Calculated properties

Q: What does HISS give for a •N≡Ga3 dangling bond with an added F, near the interface of SiO<sub>2</sub> on polar-face Al<sub>0.25</sub>Ga<sub>0.75</sub>N (1.1 Å into the Al0.25Ga0.75N from interface 2, the N face, (000-1), of Al0.25Ga0.75N against SiO2) (remark: one site in one model; the site was built around H, so may be tight; a lower structure may be missing; not checked against measurements)?
A: The energy released on binding a free F atom, with the defect in charge state 0 both before and after is 1.82 eV and the energy cost of removing the bound F as a free atom with E<sub>F</sub> at mid-gap of Al<sub>0.25</sub>Ga<sub>0.75</sub>N is 1.82 eV.

Task: estimate the HISS result for a regular Si-Si bond with added F near the interface of SiO2 on Si0.5Ge0.5(001) strained to Si (1.6 Å into the Si0.5Ge0.5 from interface 1) (remark: one site in one model; its depth differs with its charge; not checked against measurements).
Answer: fluorine binding energy referenced to the isolated atom in the n-type limit (Fermi energy at the CBM of Si<sub>0.5</sub>Ge<sub>0.5</sub>, positive if favorable) 4.04 eV

Q: What does HISS give for V_O with added F near the a-HfO<sub>2</sub>/a-Al<sub>2</sub>O<sub>3</sub> interface (5.0 Å into the amorphous Al2O3 from interface 1) (remark: one site in one model; includes a wider rearrangement of the stack; an unsure charge correction; not checked against measurements)?
A: The energy released on binding a free F atom, with the defect in charge state +1 both before and after is 7.09 eV.

Q: What does HISS give for an O vacancy plus F close to the interface between HfO<sub>2</sub> and the (0001) face of GaN (0.8 Å into the amorphous HfO2 from interface 1, the Ga face, (0001), of GaN against HfO2) (remark: one site in one model; includes a wider rearrangement of the stack; not checked against measurements)?
A: The energy released on binding a free F atom, with the defect in charge state +1 both before and after is 6.68 eV and the fluorine binding energy referenced to the isolated atom in the n-type limit (Fermi energy at the CBM of GaN, positive if favorable) is 5.07 eV.

Task: estimate the HISS result for V_O with added F near the a-La<sub>2</sub>O<sub>3</sub>/a-SiO<sub>2</sub> interface (0.5 Å into the amorphous La2O3 from interface 1) (remark: one site in one model; not checked against measurements).
Answer: energy released on binding a free F atom, with the defect in charge state +1 both before and after 6.96 eV and detachment energy of fluorine as a free atom when the Fermi level lies at midgap of amorphous La<sub>2</sub>O<sub>3</sub> 6.92 eV

Q: What does HSE06 hybrid DFT give for substitutional nitrogen (N_O) with additional fluorine near the a-SiO<sub>2</sub>/a-InGaZnO<sub>4</sub> heterointerface (3.0 Å into the amorphous InGaZnO4 from interface 1) (remark: one site in one model; includes a wider rearrangement of the stack; an unsure charge correction; its depth differs with its charge; not checked against measurements)?
A: The detachment energy of fluorine as a free atom when the Fermi level lies at midgap of amorphous InGaZnO<sub>4</sub> is 3.05 eV.

Task: estimate the HISS result for an N vacancy with added F near the interface of Al2SiO5 on GaN(0001) (0.8 Å into the GaN from interface 2, the N face, (000-1), of GaN against Al2SiO5) (remark: one site in one model; includes a wider rearrangement of the stack; not checked against measurements).
Answer: energy released on binding a free F atom, with the defect in charge state +2 both before and after 6.47 eV, energy released on binding a free F atom, with the defect in charge state +1 both before and after 3.32 eV, energy cost of removing the bound F as a free atom with the Fermi energy at the valence band edge E<sub>v</sub> of GaN 5.30 eV and energy cost of removing the bound F as a free atom with E<sub>F</sub> at mid-gap of GaN 5.53 eV

Q: What does HSE06 hybrid DFT give for a near-interface V_O–F complex for SiO<sub>2</sub> on polar-face 4H-SiC (2.6 Å into the amorphous SiO2 from interface 1, the Si face, (0001), of 4H-SiC against SiO2) (remark: one site in one model; the carrier is trapped on other atoms nearby; not checked against measurements)?
A: The energy released on binding a free F atom, with the defect in charge state +1 both before and after is 6.35 eV.